DFT results

compound	system	theory	remark	result
phosphorus–antimony neutral-atom pair in isolation	lowest electronic state found, relative to the separate atoms	scalar-relativistic Hartree-Fock	not checked against measurements	interaction energy (1.3 Å apart) 40.36 eV; interaction energy (1.4 Å apart) 26.86 eV; interaction energy (1.5 Å apart) 17.26 eV; interaction energy (1.6 Å apart) 10.55 eV; interaction energy (1.8 Å apart) 3.038 eV; interaction energy (2 Å apart) 0.171 eV
an isolated pair of neutral Kr and Cd atoms	lowest electronic state found, relative to the separate atoms	scalar-relativistic r2SCAN	not checked against measurements	interaction energy (0.7 Å apart) 865.1 eV; interaction energy (0.8 Å apart) 531.7 eV; interaction energy (0.9 Å apart) 326.2 eV; interaction energy (1 Å apart) 204.1 eV; interaction energy (1.1 Å apart) 131.5 eV; interaction energy (1.2 Å apart) 87.17 eV
potassium–xenon neutral-atom pair in isolation	lowest electronic state found, relative to the separate atoms	scalar-relativistic r2SCAN	not checked against measurements	interaction energy (2 Å apart) 8.777 eV; interaction energy (2.2 Å apart) 4.797 eV; interaction energy (2.4 Å apart) 2.587 eV; interaction energy (2.6 Å apart) 1.381 eV; interaction energy (2.8 Å apart) 0.735 eV; interaction energy (3 Å apart) 0.394 eV
technetium–barium neutral-atom pair in isolation	lowest electronic state found, relative to the separate atoms	scalar-relativistic r2SCAN	not checked against measurements; r2SCAN's free Tc atom has a configuration that isn't the lowest in CCSD(T)	interaction energy (1.8 Å apart) 3.932 eV; interaction energy (2 Å apart) -0.166 eV; interaction energy (2.2 Å apart) -1.555 eV